{"formula": "ordered GaAl₀.₅In₀.₅O₃", "sg": "R3", "xc": "RPBE+D3", "remark": "doubtful: it includes the strain energy of another functional's geometry", "formation energy referenced to the R3c phases of GaAlO₃ and GaInO₃ [meV per atom]": 22.48}